Calculated properties

CCSD(T)//ωB97X-D3(BJ) gives the gas-phase dissociation MeNHNH2 → CH3NHNH + H (parent molecule: methylhydrazine) (remark: not checked against measurements) a bond cleavage energy at 0 K of 3.43 eV.
ωB97M-V//ωB97X-D3(BJ) predicts that the unimolecular decomposition of MoF$_{5}$Cl(g) to MoF$_{4}$Cl(g) and F(g) (remark: not checked against measurements) has a bond cleavage energy at 0 K of 3.20 eV.
B2GP-PLYP-D3(BJ)//ωB97X-D3(BJ) predicts that the gas-phase dissociation 1,2,4,5-C6H2F4 → C6HF4 (SMILES Fc1[c]c(F)c(F)cc1F) + H (parent molecule: 1,2,4,5-tetrafluorobenzene) (remark: not checked against measurements) has a bond cleavage energy at 0 K of 5.04 eV.
ωB97M-V//ωB97X-D3(BJ) gives the gas-phase dissociation SiEtF → SiF + C2H5 (remark: not checked against measurements) a bond cleavage energy at 0 K of 3.08 eV.
r2SCAN-D4//ωB97X-D3(BJ) predicts that the gas-phase dissociation TiCl2(OEt) → TiCl(OEt) + Cl (remark: not checked against measurements) has a bond cleavage energy at 0 K of 4.89 eV.
ωB97M-V//ωB97X-D3(BJ) gives the gas-phase dissociation SnMeI2 → SnMeI + I (remark: not checked against measurements) a bond cleavage energy at 0 K of 1.35 eV.
ωB97M-V//ωB97X-D3(BJ) gives the gas-phase dissociation OEt → MeCHO + H (parent molecule: ethoxyl radical) (remark: not checked against measurements; a structure keeps a stray imaginary mode) a bond cleavage energy at 0 K of 0.72 eV.
ωB97M-V//ωB97X-D3(BJ) predicts that the gas-phase dissociation GaH3(NMe3) → GaH2(NMe3) + H (remark: not checked against measurements) has a bond cleavage energy at 0 K of 3.57 eV.
B2GP-PLYP-D3(BJ)//ωB97X-D3(BJ) gives the unimolecular decomposition of BiI$_{3}$(g) to BiI$_{2}$(g) and I(g) (remark: not checked against measurements) a bond cleavage energy at 0 K of 1.98 eV.
B2GP-PLYP-D3(BJ)//ωB97X-D3(BJ) predicts that the gas-phase dissociation CMe4 → tBu + CH3 (parent molecule: neopentane) (remark: not checked against measurements) has a bond cleavage energy at 0 K of 3.56 eV.
PBE0-D3(BJ)//ωB97X-D3(BJ) gives the gas-phase dissociation InMe2(SH) → InMe(SH) + CH3 (remark: not checked against measurements) a bond cleavage energy at 0 K of 2.57 eV.
ωB97M-V//ωB97X-D3(BJ) predicts that the gas-phase dissociation ZrCl4(thf) → ZrCl4 + THF (thf: tetrahydrofuran) (remark: not checked against measurements) has a bond cleavage energy at 0 K of 0.98 eV.
r2SCAN-D4//ωB97X-D3(BJ) predicts that the gas-phase dissociation InMe(OSiMe3) → InMe + OSiMe3 (remark: not checked against measurements) has a bond cleavage energy at 0 K of 2.72 eV.
CCSD(T)//ωB97X-D3(BJ) predicts that the gas-phase dissociation B(allyl)Cl2 → BCl2 + allyl (remark: not checked against measurements) has a bond cleavage energy at 0 K of 3.82 eV.
CCSD(T)//ωB97X-D3(BJ) predicts that the separation of gas-phase Sb(NH$_{2}$) into neutral Sb and NH$_{2}$ fragments (remark: not checked against measurements; a ground state's spin is unsure) has a bond cleavage energy at 0 K of 2.25 eV.
B2GP-PLYP-D3(BJ)//ωB97X-D3(BJ) gives the unimolecular decomposition of AsOBr(g) to AsBr(g) and O(g) (remark: not checked against measurements) a bond cleavage energy at 0 K of 5.14 eV.